First-principles data

According to RPBE ΔSCF on r2SCAN+rVV10 geometries, a surface Mo atom (bonded to H and 10 Mo, and to Si of the adsorbate; level with the adsorbate-free surface's top heavy atom; one of 4 alike) beside intact adsorbed Si2H6 on adsorbate-free Mo (110) facet (0.89 nm⁻² coverage) (remark: its lab check passed, but had no case like this; partly dissociated, with a bond stretched by over 18%; at best metastable, as a reacted form is lower) has a Mo 3d5/2 binding energy (referenced to the Fermi level, calibrated to one measured line) of 227.63 eV and a Mo 3d5/2 core-level shift with respect to the substrate line of -0.27 eV.